triclinic Ge₄P₄Rh in P1 by r2SCAN → interband ε_2 at 3 eV 16, interband ε_2 at 5 eV 15
orthorhombic strontium bismuth sulfide (Sr₂BiS₄) in Pbam by r²SCAN+rVV10 → interband ε_2 at 0.5 eV 0.33, interband ε_2 at 0.75 eV 4.3, interband ε_2 at 1 eV 6.2, interband ε_2 at 1.25 eV 7.1, interband ε_2 at 1.5 eV 4.2, interband ε_2 at 2 eV 0.82
L10 PdZn in P4/mmm by r2SCAN → interband ε_2 at 3 eV 9.3, interband ε_2 at 5 eV 6.6
hexagonal Ac-Cd compound AcCd₅ in P6/mmm by r2SCAN → interband ε_2 at 0.5 eV 51, interband ε_2 at 0.75 eV 33, interband ε_2 at 1 eV 40, interband ε_2 at 1.25 eV 43, interband ε_2 at 1.5 eV 37, interband ε_2 at 2 eV 30
cubic F₆PdSb in Fm3̄m by r2SCAN → interband ε_2 at 3 eV 1.7, interband ε_2 at 5 eV 0.30
tetragonal La-Pd-In compound La₅PdIn₄ in P4/mmm by r2SCAN → interband ε_2 at 0.5 eV 63, interband ε_2 at 0.75 eV 43, interband ε_2 at 1 eV 32, interband ε_2 at 1.25 eV 25, interband ε_2 at 1.5 eV 23, interband ε_2 at 2 eV 22
Mg2Ni3Sn2 in R3m by r2SCAN → interband ε_2 at 3 eV 16, interband ε_2 at 5 eV 8.5
NaCl-type CdSe by r2SCAN → interband ε_2 at 3 eV 7.0, interband ε_2 at 5 eV 6.8
tetragonal Fe-Co-Ga compound Fe₃Co₄Ga in P4/mmm by r2SCAN → interband ε_2 at 3 eV 19, interband ε_2 at 5 eV 5.3
cubic Ti-Nb-Ir compound Ti₂NbIr in Fm3̄m by r2SCAN → interband ε_2 at 0.5 eV 111, interband ε_2 at 0.75 eV 88, interband ε_2 at 1 eV 32, interband ε_2 at 1.25 eV 22, interband ε_2 at 1.5 eV 24, interband ε_2 at 2 eV 23
tetragonal Al₂Co₂MnRh₂Ti in P4̄m2 by r2SCAN → interband ε_2 at 3 eV 22, interband ε_2 at 5 eV 8.5
tetragonal Ba-Pt-Ga compound BaPt₂Ga₂ in P4/nmm by r2SCAN → interband ε_2 at 3 eV 8.2, interband ε_2 at 5 eV 5.5
La2PdGe in Amm2 by r2SCAN → interband ε_2 at 0.5 eV 43, interband ε_2 at 0.75 eV 44, interband ε_2 at 1 eV 32, interband ε_2 at 1.25 eV 30, interband ε_2 at 1.5 eV 22, interband ε_2 at 2 eV 15
Au3Sn2Sb2 in C2/m by r²SCAN+rVV10 → interband ε_2 at 0.5 eV 85, interband ε_2 at 0.75 eV 56, interband ε_2 at 1 eV 46, interband ε_2 at 1.25 eV 41, interband ε_2 at 1.5 eV 33, interband ε_2 at 2 eV 27
monoclinic barium rhodium bismuth antimonide (BaRh₂BiSb) in P2₁/m by r2SCAN → interband ε_2 at 3 eV 7.0, interband ε_2 at 5 eV 8.3
Y2AgAu in P4/mmm by r2SCAN → interband ε_2 at 0.5 eV 61, interband ε_2 at 0.75 eV 51, interband ε_2 at 1 eV 24, interband ε_2 at 1.25 eV 10, interband ε_2 at 1.5 eV 6.3, interband ε_2 at 2 eV 5.4
tetragonal Sr-Zn-Ga-Al compound SrZnGaAl₂ in I4mm by r2SCAN → interband ε_2 at 3 eV 20, interband ε_2 at 5 eV 5.0
tetragonal Ta-Ni-Zn compound TaNi₄Zn₅ in P4/mmm by r2SCAN → interband ε_2 at 0.5 eV 74, interband ε_2 at 0.75 eV 62, interband ε_2 at 1 eV 38, interband ε_2 at 1.25 eV 29, interband ε_2 at 1.5 eV 22, interband ε_2 at 2 eV 14
tetragonal strontium zinc aluminum germanide (SrZn₂AlGe) in I4mm by r2SCAN → interband ε_2 at 0.5 eV 11, interband ε_2 at 0.75 eV 29, interband ε_2 at 1 eV 15, interband ε_2 at 1.25 eV 17, interband ε_2 at 1.5 eV 22, interband ε_2 at 2 eV 18
tetragonal Na-Ir-Ga compound NaIr₂Ga₂ in P4/mbm by r2SCAN → interband ε_2 at 3 eV 7.4, interband ε_2 at 5 eV 9.2
orthorhombic Y-Ag-Zn compound Y₃Ag₅Zn₆ in Immm by r2SCAN → interband ε_2 at 3 eV 6.9, interband ε_2 at 5 eV 7.4
hexagonal chromium arsenide (CrAs) in P6₃/mmc by r2SCAN → interband ε_2 at 0.5 eV 22, interband ε_2 at 0.75 eV 34, interband ε_2 at 1 eV 19, interband ε_2 at 1.25 eV 14, interband ε_2 at 1.5 eV 11, interband ε_2 at 2 eV 12
V5CrAl2 in I4/mmm by r2SCAN → interband ε_2 at 3 eV 21, interband ε_2 at 5 eV 7.2
tetragonal calcium lanthanum antimonide (CaLa₂Sb₂) in P4/mbm by r²SCAN+rVV10 → interband ε_2 at 0.5 eV 14, interband ε_2 at 0.75 eV 15, interband ε_2 at 1 eV 15, interband ε_2 at 1.25 eV 13, interband ε_2 at 1.5 eV 12, interband ε_2 at 2 eV 11
Ag5GaAl in Cmcm by r2SCAN → interband ε_2 at 3 eV 9.3, interband ε_2 at 5 eV 3.5
hexagonal Y-Mg-Cu compound YMg₃Cu₂ in P6₃/mmc by r2SCAN → interband ε_2 at 3 eV 7.8, interband ε_2 at 5 eV 4.6
orthorhombic palladium bismuth phosphide (Pd₃Bi₂P) in Cmcm by r2SCAN → interband ε_2 at 0.5 eV 73, interband ε_2 at 0.75 eV 48, interband ε_2 at 1 eV 45, interband ε_2 at 1.25 eV 39, interband ε_2 at 1.5 eV 30, interband ε_2 at 2 eV 24
orthorhombic Gd-Co-Al compound Gd₂Co₂Al in Immm by r2SCAN → interband ε_2 at 0.5 eV 54, interband ε_2 at 0.75 eV 46, interband ε_2 at 1 eV 32, interband ε_2 at 1.25 eV 27, interband ε_2 at 1.5 eV 24, interband ε_2 at 2 eV 20
tetragonal titanium antimonide (Ti₈Sb) in I4/mmm by r2SCAN → interband ε_2 at 3 eV 17, interband ε_2 at 5 eV 5.9
hexagonal scandium copper gallium germanide (Sc₃CuGa₃Ge₂) in P6̄2m by r2SCAN → interband ε_2 at 3 eV 19, interband ε_2 at 5 eV 9.2
rhombohedral tin bismuth arsenide (Sn₂BiAs) in R3̄m by r²SCAN+rVV10 → interband ε_2 at 3 eV 5.7, interband ε_2 at 5 eV 2.4
tetragonal Y-Sc-Mg compound Y₃ScMg₄ in P4/mmm by r2SCAN → interband ε_2 at 3 eV 8.8, interband ε_2 at 5 eV 6.0